First-principles data

* fragmentation of gaseous MgCl(NH₂) into MgCl and NH₂⁻ upon electron capture: B2GP-PLYP-D3(BJ)//ωB97X-D3(BJ) (remark: not checked against measurements) thermochemical threshold at 0 K 2.84 eV
* gas-phase dissociative electron attachment e⁻ + In(C5Me5)Me2 → In(C5Me5)Me + CH3⁻: B2GP-PLYP-D3(BJ)//ωB97X-D3(BJ) (remark: not checked against measurements) thermochemical threshold at 0 K 2.41 eV
* SiFI₂ + I⁺ + 2e⁻ channel in the electron ionization of gas-phase SiFI₃: CCSD(T)//ωB97X-D3(BJ) (remark: not checked against measurements) thermochemical threshold at 0 K 13.20 eV
* fragmentation of gaseous Ir(CO) into Ir⁻ and CO upon electron attachment: r2SCAN-D4//ωB97X-D3(BJ) (remark: not checked against measurements) thermochemical threshold at 0 K 1.55 eV
* gas-phase ion-pair formation e⁻ + Si(nBu)Cl2 → SiCl2⁻ + nBu⁺ (rearranged) + e⁻: ωB97M-V//ωB97X-D3(BJ) (remark: not checked against measurements) thermochemical threshold at 0 K 7.67 eV
* Sn(SiCl₃)Cl₂⁺ + Cl + 2e⁻ channel in electron ionization of gaseous Sn(SiCl₃)Cl₃: PBE0-D3(BJ)//ωB97X-D3(BJ) (remark: not checked against measurements) thermochemical threshold at 0 K 11.35 eV
* dissociative ionization of gaseous As(NCO)₃ to As(NCO)₂⁺ + NCO + 2e⁻ by electron impact: PBE0-D3(BJ)//ωB97X-D3(BJ) (remark: not checked against measurements) thermochemical threshold at 0 K 11.35 eV
* gas-phase SH⁺ formation via e⁻ + As(SH)₃ → As(SH)₂ + SH⁺ + 2e⁻: r2SCAN-D4//ωB97X-D3(BJ) (remark: not checked against measurements) thermochemical threshold at 0 K 12.74 eV
* F⁻ + RhOF⁺ ion-pair channel of gas-phase RhOF₂ under electron impact: B2GP-PLYP-D3(BJ)//ωB97X-D3(BJ) (remark: not checked against measurements; spin-contaminated) thermochemical threshold at 0 K 10.50 eV
* the gas-phase dissociative ionization e⁻ + SnFBr2 → SnBr2⁺ + F + 2 e⁻: PBE0-D3(BJ)//ωB97X-D3(BJ) (remark: not checked against measurements) thermochemical threshold at 0 K 12.33 eV
* dissociative attachment process e + TiCl₃I → I⁻ + TiCl₃ in the gas phase: ωB97M-V//ωB97X-D3(BJ) (remark: not checked against measurements; unsure, as CCSD(T) disagrees) thermochemical threshold at 0 K -0.90 eV
* dissociative electron attachment to gas-phase RuHF₂ yielding RuF₂⁻ + H: B2GP-PLYP-D3(BJ)//ωB97X-D3(BJ) (remark: not checked against measurements) thermochemical threshold at 0 K 0.22 eV